Simulation summary

Formula & Case & Method & Remark & Result \\
\hline
amorphous InGaZnO$_{4}$ generated with a cooling rate of 3 K/ps & O atom (bonded to 1 In, 1 Ga and 2 Zn; 3.07 Å from the defect) at an O vacancy holding two H (charge +2; as one H on metal and a hydroxyl; the missing O was bonded to 1 In, 1 Ga and 2 Zn; nearest metals Ga at 1.9 Å, Zn at 2.1 Å, Zn at 2.5 Å, In at 2.6 Å and Ga at 3.5 Å) & HSE06 on r2SCAN geometries & such values missed their lab check; a learned potential made the glass; includes a lasting rearrangement of the glass & quadrupole coupling C_Q of ¹⁷O 2.52 MHz \\
Ga$_{2}$O$_{3}$ in the amorphous state & O atom (bonded to 3 Ga; 3.21 Å from the defect) at interstitial H (charge -1; as a hydroxyl; nearest metals Ga at 2.5 Å, Ga at 2.5 Å, Ga at 2.8 Å, Ga at 3.0 Å and Ga at 3.0 Å) & r2SCAN meta-GGA & such values missed their lab check; a learned potential made the glass; metals trap two of the electrons, and in HSE06 such forms are almost never as stable as charge +1; includes a lasting rearrangement of the glass & quadrupole coupling C_Q of ¹⁷O 6.47 MHz; field-gradient asymmetry η 0.06 \\
amorphous indium gallium zinc oxide with an atomic ratio of In:Ga:Zn = 5:1:6 & O atom (bonded to 1 In and 2 Zn; 2.55 Å from the defect) at an O vacancy holding one H (charge -1; as H on metal; the missing O was bonded to 4 In; nearest metals In at 1.7 Å, In at 2.2 Å, In at 2.3 Å, In at 2.6 Å and In at 3.7 Å) & HSE06 on r2SCAN geometries & such values missed their lab check; a learned potential made the glass; it may ionize in a larger cell; metals trap two of the electrons, and in HSE06 such forms are almost never as stable as charge +1 & quadrupole coupling C_Q of ¹⁷O -5.53 MHz \\
In$_{2}$O$_{3}$ in the amorphous state & O atom (bonded to 3 In; 2.46 Å from the defect) at an O vacancy holding two H (charge +2; as one H on metal and a hydroxyl; the missing O was bonded to 4 In; nearest metals In at 2.1 Å, In at 2.5 Å, In at 2.8 Å, In at 2.9 Å and In at 3.5 Å) & r2SCAN meta-GGA & such values missed their lab check; a learned potential made the glass & quadrupole coupling C_Q of ¹⁷O 4.87 MHz; field-gradient asymmetry η 0.18 \\
amorphous In-Ga-Zn oxide (In:Ga:Zn = 3:1:1) & O atom (bonded to 3 In and 1 Zn; 2.90 Å from the defect) at an O vacancy (charge 0; the missing O was bonded to 2 In and 2 Zn; nearest metals In at 1.8 Å, Zn at 2.0 Å, Zn at 2.1 Å, In at 2.4 Å and Zn at 3.2 Å) & LAK on r2SCAN geometries & such values missed their lab check; a learned potential made the glass & quadrupole coupling C_Q of ¹⁷O 1.86 MHz \\